DFT-r2SCAN predicts that an O atom (bonded to 2 Ga and 1 Zn; 2.96 Å from the defect) at an O vacancy holding two H (charge +2; as one H on metal and a hydroxyl; the missing O was bonded to 2 Ga and 2 Zn; nearest metals Ga at 1.8 Å, Ga at 1.9 Å, Zn at 2.6 Å, Zn at 3.4 Å and Zn at 3.6 Å) in InGaZnO4 in a low-density amorphous state at 5.24 g/cm³ (remark: such values missed their lab check; a learned potential made the glass; includes a lasting rearrangement of the glass) has a NQCC C_Q for ¹⁷O of 5.21 MHz and an EFG tensor asymmetry of 0.70.